r2SCAN + T-matrix and Boltzmann transport predicts that Na replacing Sn (Na$_{Sn}$) in rutile SnO$_2$ (defects of charge -3 at 1×10²⁰ cm⁻³, no scattering by free electrons or holes, mean over crystal directions) (remark: this method missed its lab check on dopants that give free carriers; the defect's scattering is probably a little low; the change in the bonds probably reaches beyond the atoms calculated) has a lattice thermal conductivity κ$_L$ at 200 K of 48.1 W/m-K, a lattice thermal conductivity κ$_L$ at 400 K of 25.2 W/m-K and a lattice thermal conductivity κ$_L$ at 600 K of 17.2 W/m-K.

ωB97M-V//ωB97X-D3(BJ) predicts that the gas-phase dissociative electron attachment e⁻ + CoCp(C2H4) → CoCp⁻ + C2H4 (remark: not checked against measurements; a structure keeps a stray imaginary mode) has a 0 K thermochemical threshold energy of 1.04 eV.

r2SCAN+rVV10 on rescaled rev-vdW-DF2 geometries gives subsurface interstitial F under the Al/Ir-terminated IrAl(110) surface (2.0 F atoms/nm², most stable site 2.15 to 4.3 Å deep) (remark: the same calculation in rev-vdW-DF2 missed its lab check on pure metals; reference state: has an imaginary mode, so a lower structure may lie near) an energy with respect to surface-adsorbed F of 5.59 eV.

r2SCAN on HSE06 geometries gives interstitial Mn in diamond cubic Si [Fd-3m] (charge +1, spin 2, about C3v symmetry, nucleus: Si with 4 Si at 2.36 to 2.41 Å and 1 Mn at 2.73 Å, 2.73 Å from the atom with the most spin, mean of 3 alike) a net spin within the atom's Voronoi cell of 0.030 electrons.

r2SCAN with a full core hole predicts that an O atom (neighbours Ga at 1.95 Å (which has 4 O), Zn at 2.09 Å (4 O), In at 2.13 Å (5 O), In at 2.28 Å (6 O); 2.47 Å from the defect) at an O vacancy (charge +2; the missing O was bonded to 3 In; nearest metals In at 2.2 Å, In at 2.9 Å, In at 3.0 Å, Zn at 3.1 Å and Ga at 3.6 Å) in a-InGaZnO (In:Ga:Zn = 2:1:2) (broadening of 1 eV, energy axis shifted so the ZnO peak matches experiment) (remark: such values missed their lab check; a learned potential made the glass) has an O K-edge absorption onset at a cross section of 0.25 Mb of 532.07 eV, an E$_{centroid}$ (O K-edge XAS, 528–548 eV) of 538.22 eV, an energy of the 1st of 2 peaks in the oxygen K-edge X-ray absorption spectrum of 534.7 eV and a photon energy of O K-edge absorption peak 2 of 2 of 537.8 eV.

transition-state theory with Eckart tunneling on PBE0-D3(BJ)//ωB97X-D3(BJ) gives the gas-phase ligand exchange TiCpCl3 + Si2H6 → TiHCpCl2 + SiH3SiH2Cl (remark: not checked against measurements) a log10 rate constant (cm3 molecule-1 s-1, 100 °C, high-P limit) of -29.4, a log10 rate constant (cm3 molecule-1 s-1, 200 °C, high-P limit) of -26.5, a log10 rate constant (cm3 molecule-1 s-1, 300 °C, high-P limit) of -24.6 and a log10 rate constant (cm3 molecule-1 s-1, 400 °C, high-P limit) of -23.3.

r2SCAN+rVV10 predicts that La,Ta-codoped polar orthorhombic HfO$_2$ (Pca2₁) with 6.25% La and 6.25% Ta on the cation sites (stress-free cell, one SQS of composition Hf$_{28}$La$_2$Ta$_2$O$_{64}$, uniform +P to -P reversal, polar ↔ spacer layers) (remark: another path to the same state is lower) has a cell volume per cation at the saddle point of 35.79 Å3 and a calculated bandgap (at the transition state) of 4.55 eV.

rev-vdW-DF2 gives Si-terminated PtSi(011) with one Pt atom 1.0 Å below the surface replaced by Ta (unit cell with b < a < c) (remark: this method missed its lab check on pure metals) a substitution energy of Ta for Pt relative to bulk Ta and bulk Pt of 1.59 eV and a seg. energy (ref. like site at depth 4.0 Å, negative favors this site) of 0.48 eV.

PBEsol gives Li1 Ni2 Si1 [Fm$\bar{3}$m, No. 225] a lattice constant a of 5.477 Å.

CCSD(T)//ωB97X-D3(BJ) predicts that the gas-phase ion-pair formation e⁻ + Y(SH)3 → Y(SH)2⁺ + SH⁻ + e⁻ (remark: not checked against measurements) has a 0 K thermochemical threshold energy of 8.12 eV.

transition-state theory on rev-vdW-DF2//r2SCAN+rVV10 gives the reaction O-[C5H15N2Si]* + Hf(NMe2)4 → O-Hf(NMe2)3* + [C5H15N2Si]NMe2 (Hf(NMe2)4 = tetrakis(dimethylamido)hafnium) at a full inhibitor layer of tris(dimethylamino)(methyl)silane (bound by SiMe(NMe2)3 + H* → SiC5H15N2* + C2H7N; 1.4 per nm²), less one molecule per cell, on amorphous SiO$_2$ with 4.1 OH per 100 Å² of surface (cell footprint 1.45 nm², gas pressure set to 10 Pa) (remark: not checked against measurements; one patch of a glass that a learned potential made; the slab has a lower form; with estimated vibrations) a log10 of the surface reaction rate constant relative to the adsorbed state, k in s⁻¹, T = 250 °C of -8.6.

rev-vdW-DF2 gives adsorbed CH$_3$CNCH$_3$ on Al/Sc-terminated Al$_3$Sc(111) a shortest C–Al bond length between adsorbate and surface of 2.01 Å, a shortest C–Sc bond length between adsorbate and surface of 2.45 Å, a shortest N–Al bond length between adsorbate and surface of 1.98 Å, a shortest N–Sc bond length between adsorbate and surface of 2.37 Å, an intra-adsorbate C–C bond length of 1.51 Å and a r$_{max}$(C–N), adsorbate-internal bonds of 1.47 Å.

LAK on r2SCAN geometries predicts that an O atom (bonded to 3 Ga; 3.27 Å from the defect) (the lower in coupling of 2 such) at interstitial H (charge +1; as a hydroxyl; nearest metals Ga at 2.4 Å, Ga at 2.5 Å, Ga at 2.6 Å, Ga at 2.7 Å and Ga at 3.2 Å) in amorphous Ga$_2$O$_3$ (remark: such values missed their lab check; a learned potential made the glass) has a ¹⁷O quadrupolar coupling constant C_Q of -2.58 MHz.

LAK predicts that interstitial N in a stack of monoclinic HfO$_2$(010) sandwiched between TiN(001) electrodes (interface 1, 2.1 Å from the electrode's surface plane, 9.4×10¹³ /cm²) (remark: one site in one model; the defect moves or rebonds away from this site) has a Bader electron transfer from the defect to the electrode of -1.46 and an atoms-in-molecules (AIM) net charge on the nitrogen atom of -1.86 e.

rev-vdW-DF2 predicts that CH$_3$CC(O)CCHCHC* dissociation to CH$_2$CC(O)CCHCHC* + H* at the (111) surface of iridium (remark: this method missed its lab check) has a reaction barrier measured from the adsorbed reactant of 0.37 eV.

r2SCAN+rVV10 gives SiMe3(NMe2) adsorbed on hydroxylated hexagonal La2O3(0001), with 10.0 OH per nm² (coverage 0.83 per nm², intact) (remark: not checked against measurements; one of several forms of this termination; the surface is metastable, as it has a lower form) an adsorption energy, negative when adsorption is favourable of -0.79 eV.

PBE0-D3(BJ) gives gaseous BH2(NMe2) a B-L bond length (L bound through H) of 1.197 Å, a B-L bond length (L bound through N) of 1.384 Å, an IAO partial charge of the central B atom of -0.04 e and a Q$_{Bader}$ of the central B of 1.97 e.

r2SCAN with half a core hole predicts that an O atom (neighbours Zn at 1.92 Å (which has 4 O), In at 2.15 Å (5 O), In at 2.39 Å (6 O), In at 2.41 Å (6 O)) in amorphous In-Zn oxide (In:Zn = 1:1) (defect-free, quenched sample 4, 1 eV broadening, energy scale calibrated to ZnO's measured peak) (remark: such values missed their lab check; a learned potential made the glass) has an O K-edge absorption onset at a cross section of 0.25 Mb of 531.02 eV, an E$_{centroid}$ (O K-edge XAS, 528–548 eV) of 538.14 eV, an energy of the 1st of 3 peaks in the oxygen K-edge X-ray absorption spectrum of 533.2 eV, a photon energy of O K-edge absorption peak 2 of 3 of 536.7 eV and an energy of the 3rd of 3 peaks in the O K-edge XAS spectrum of 539.4 eV.

r2SCAN+rVV10 gives the reaction O-H* + WF6 → O-WF5* + HF (first ligand exchange) on hydroxylated monoclinic HfO2(001), with 7.6 bridging OH per nm² (1.06 nm² cell) a ZPE correction to the pre-reaction adsorption energy of 0.05 eV.

DD-r2SCAN predicts that a vacancy of Ga in zinc-blende GaAs [F-43m] (net spin 1 μB at charge -2 and 0 μB at charge -3) (remark: from an extrapolated curve; such values missed their lab check) has an E$_{rel}$ (q = -2, from the q = -3 geometry) of 0.15 eV and a Huang–Rhys factor for lattice relaxation after the charge-state change -3 → -2, evaluated in charge state -2 of 12.

r2SCAN+rVV10 predicts that the reaction GeH4(g) → GeH3* + H* (dissociative adsorption) at the two atoms of one dimer (bare Ge and bare Ge) on clean Si(001)-2×1 terminated by a monolayer of Ge (A = 2.36 nm² per surface cell) has a d(Ge–Ge) at the TS (bond formed) of 2.89 Å, a R(H-Ge) in the transition-state geometry, new bond of 1.66 Å, a TS bond length of the Ge–H bond that is cleaved of 1.86 Å and a lower bound on the imaginary vibrational wavenumber of the transition state of 302 1/cm.

HSE06 gives an O interstitial (O$_{i}$) in alpha-Al$_2$O$_3$ (spin magnetic moments of 2 and 1 μB in charge states +2 and +1, respectively) (remark: the same atoms are lower as another defect; the spin is unsure; such values missed their lab check) an effective mode energy in charge state +2, one-dimensional +2/+1 configuration coordinate of 48 meV, an E$_{rel}$ (q = +1, from the q = +2 geometry) of 1.58 eV, a Huang–Rhys factor for lattice relaxation after the charge-state change +2 → +1, evaluated in charge state +1 of 24, an effective mode energy in charge state +1, one-dimensional +2/+1 configuration coordinate of 58 meV and a photoluminescence linewidth at 0 K for recombination of a conduction-band electron with the defect in charge state +2 of 0.73 eV.

PBE0-D3(BJ)//ωB97X-D3(BJ) predicts that the gas-phase dissociative electron attachment e⁻ + Mg(OH)(OEt) → Mg(OEt) + OH⁻ (remark: not checked against measurements) has a 0 K thermochemical threshold energy of 2.80 eV.

r2SCAN with semicore states gives an O atom (bonded to 3 Ga at 1.87 to 1.91 Å) in a-InGaZnO (In:Ga:Zn = 2:2:1) (quenched sample no. 8, free of defects) (remark: such values missed their lab check; a learned potential made the glass) a ¹⁷O quadrupolar coupling constant C_Q of 5.28 MHz.

B2GP-PLYP-D3(BJ)//ωB97X-D3(BJ) predicts that gaseous Nb(OMe)2⁻ (triplet, anion of: dimethoxoniobium) (remark: the singlet is spin-contaminated, so the true gap is probably about twice this; spin-contaminated) has an electronic energy of the singlet state with respect to the triplet state of 0.20 eV.

scalar-relativistic PBE0 gives the isolated neutral Rh–Ag diatomic system (lowest-lying state found, measured from the free-atom dissociation limit) (remark: not checked against measurements) a V(r = 0.35 Å) of 8359.9 eV, a V(r = 0.4 Å) of 5727.3 eV, a V(r = 0.45 Å) of 4093.6 eV, a V(r = 0.5 Å) of 3025.6 eV, a V(r = 0.6 Å) of 1726.5 eV and a V(r = 0.7 Å) of 991.7 eV.

r2SCAN-D4//PBE0-D3(BJ) gives the gas-phase reaction P(NCO)3 → P(NCO)2 + NCO (remark: not checked against measurements) a bond dissociation enthalpy at 298 K of 335.9 kJ mol⁻¹.

transition-state theory on optB88-vdW//r2SCAN+rVV10 gives the reaction Ru(EtCp)2 → C14H17Ru* + H* (by C-H scission; Ru(EtCp)2 = bis(ethylcyclopentadienyl)ruthenium) at a full inhibitor layer of ethanethiol (bound by EtSH → C2H5S* + ½ H2; 6.3 per nm²), less one molecule per cell, on clean Ru(0001) surface (cell footprint 1.57 nm², gas pressure set to 10 Pa) (remark: not checked against measurements; an unconfirmed saddle; assumes that the H is carried off; with estimated vibrations) a log10(net TOF / s⁻¹) at 150 °C, without competing reactions of -5.0, a log10(net TOF / s⁻¹) at 250 °C, without competing reactions of -4.4 and a log10(net TOF / s⁻¹) at 350 °C, without competing reactions of -3.9.

B2GP-PLYP-D3(BJ)//ωB97X-D3(BJ) gives the dissociation of an isolated TaHF$_2$ molecule into TaF$_2$ and H⁻ upon capture of a free electron (remark: not checked against measurements; a ground state's spin is unsure) a 0 K thermochemical threshold energy of 2.60 eV.

ωB97X-D3(BJ) gives gaseous Mg(OH)(OEt)⁻ (doublet, anion of: ethoxo(hydroxo)magnesium) a min. Mg-O distance (centre to ligand) of 1.876 Å, a longest Mg(center)–O(ligand) distance of 1.883 Å and an O–Mg–O angle of 122 deg.

HSE06 on r2SCAN geometries gives a Zn atom (bonded to 4 O; to 5 O without the defect; 2.13 Å from the defect) at an O vacancy holding one H (charge -1; as H on metal; the missing O was bonded to 1 Ga and 2 Zn; nearest metals Ga at 1.7 Å, Zn at 1.9 Å, Zn at 2.1 Å, Ga at 3.2 Å and Ga at 3.6 Å) in amorphous InGaZnO$_4$ (remark: such values missed their lab check; a learned potential made the glass; it may ionize in a larger cell; metals trap two of the electrons, and in HSE06 such forms are almost never as stable as charge +1) a ⁶⁷Zn quadrupole coupling constant (C_Q) of 14.7 MHz.

HSE06 on r2SCAN geometries predicts that an O atom (bonded to 4 In; 2.99 Å from the defect) at an O vacancy (charge 0; the missing O was bonded to 3 In and 1 Zn; nearest metals In at 1.8 Å, Zn at 2.4 Å, In at 2.6 Å, In at 2.7 Å and In at 3.0 Å) in amorphous indium-zinc oxide (5:1 In:Zn) (remark: such values missed their lab check; a learned potential made the glass; it may ionize in a larger cell) has a ¹⁷O quadrupolar coupling constant C_Q of -3.51 MHz.